Computed values

1. Fe7Al2 [P-3m1], at 6 GPa: MEAM (force field) lowest ω<sub>opt</sub>(Γ) (< 0 if imaginary) 111.5 1/cm
2. Y<sub>2</sub>SbTe [R3m, No. 160]: PET-MAD-S 1.6 (machine-learned potential) lowest ω<sub>opt</sub>(Γ) (< 0 if imaginary) 92.96 1/cm
3. CsLiCu<sub>2</sub>Br<sub>4</sub> [I222, No. 23], -0.5% uniaxial strain parallel to [100]: DFT (r2SCAN) (remark: without LO-TO splitting) highest phonon wavenumber at q = 0 (without LO–TO splitting) 307 1/cm
4. CuAl<sub>5</sub> [C2/m, No. 12]: DFT (LDA) calculated band gap 0.00 eV
5. Hf<sub>4</sub>GaGeC<sub>2</sub> [P-6m2, No. 187]: PET-OMat-S (machine-learned potential) Hill shear modulus 90.79 GPa, modulus of elasticity (Hill average) 223.6 GPa, second-order elastic constant C<sub>11</sub> 264.6 GPa, second-order elastic constant C<sub>12</sub> 87.92 GPa, second-order elastic constant C<sub>13</sub> 83.89 GPa, second-order elastic constant C<sub>33</sub> 213.4 GPa
6. Ca<sub>2</sub>CdC<sub>3</sub>N<sub>6</sub> [C2/m, No. 12]: DFT-PBEsol (remark: doubtful: it relaxed to a cell whose proportions differ from the given one's by over 8%) Hill shear modulus 20.23 GPa, modulus of elasticity (Hill average) 56.03 GPa, max. Γ phonon freq. (computed cell) 2070 1/cm, ΔH<sub>mix</sub> relative to CdCN<sub>2</sub> (R-3m) and CaCN<sub>2</sub> (R-3m) 0.821 meV atom⁻¹, Voigt-Reuss-Hill Poisson ratio ν<sub>VRH</sub> 0.385, polycrystalline longitudinal elastic wave velocity v<sub>l</sub> 5.881 km/s
7. ZrTe [P-6m2], +1.5% uniaxial strain along [11-20], other dimensions held: DFT-PBEsol (remark: without LO-TO splitting) highest phonon wavenumber at q = 0 (without LO–TO splitting) 205 1/cm
8. Hf<sub>2</sub>Se<sub>3</sub>Te [P3m1, No. 156], -1.5% uniaxial strain parallel to [1-100]: rVV10 (remark: without LO-TO splitting) highest phonon wavenumber at q = 0 (without LO–TO splitting) 212 1/cm
9. cesium borohydride (CsBH<sub>4</sub>) [F-43m, No. 216]: hybrid DFT (HSE06) calculated band gap 6.92 eV
10. CdTiWO6 [P312]: DFT-PBEsol bulk modulus B 131 GPa
11. Cs<sub>3</sub>RbAu<sub>2</sub>As<sub>2</sub> [Pm, No. 6]: DFT-PBEsol harmonic average of the effective mass of holes over crystal directions 1.031 m_e, Hill shear modulus 6.71 GPa, modulus of elasticity (Hill average) 17.91 GPa, Voigt-Reuss-Hill Poisson ratio ν<sub>VRH</sub> 0.334, polycrystalline longitudinal elastic wave velocity v<sub>l</sub> 2.082 km/s
12. CuInSn [Ima2, No. 46]: DFT (LDA) DOS near E<sub>F</sub> (about ±0.2 eV) 0.376 states/eV per atom